Simulation summary

r2SCAN predicts that La2NiN2 (I4/mmm, No. 139) has an a of 3.760 Å, a c lattice constant of 12.04 Å, a volumetric mass density of 7.108 g/cm^3 and an average nearest-neighbor distance of 2.078 Å.
WC gives WTiAl10 (P312) a formation enthalpy of -0.17 eV/atom.
MACE-MPA-0 (machine-learned potential) gives Sc2SbSe (P4/mmm, No. 123) a lowest optical-branch frequency at the BZ center (negative for an imaginary mode) of 61.38 cm⁻¹.
Stillinger-Weber (force field) predicts that wurtzite CdSe (-1% biaxial strain in the (10-10) plane) has a strain energy of 1.899 meV/atom and an average of the two in-plane principal stresses (tension taken as positive) of -1.109 GPa.